Computed values

Calculations on Fe₄RhPd₄ in #139 with PET-OMat-S (machine-learned potential) (remark: without LO-TO splitting) yield a top zone-centre optical mode of 230 cm^-1.
Calculations on CoCu₂ in #187 with PET-OMat-S (machine-learned potential) (remark: without LO-TO splitting) yield a top zone-centre optical mode of 260 cm^-1.
Calculations on NbW₄Mo₂ in #42 with PET-OMAD-S (machine-learned potential) (remark: without LO-TO splitting) yield a top zone-centre optical mode of 233 cm^-1.
With DFT (PBEsol), we obtain for Ag₂SiTe₃ in #44 (remark: without LO-TO splitting) a top zone-centre optical mode of 348 cm^-1.
Calculations on CoAl₃ in #194 with MEAM (force field) (remark: without LO-TO splitting) yield a top zone-centre optical mode of 471 cm^-1.
With PET-OMAD-S (machine-learned potential), we obtain for Ta₉Nb₂ in #12 (remark: without LO-TO splitting) a top zone-centre optical mode of 174 cm^-1.
Calculations on LaPtBN in #129 with PET-OMAD-S (machine-learned potential) (remark: without LO-TO splitting) yield a top zone-centre optical mode of 1150 cm^-1.
With PET-OMAD-S (machine-learned potential), we obtain for Sc₄PtCu₂Ga in #166 (remark: without LO-TO splitting) a top zone-centre optical mode of 246 cm^-1.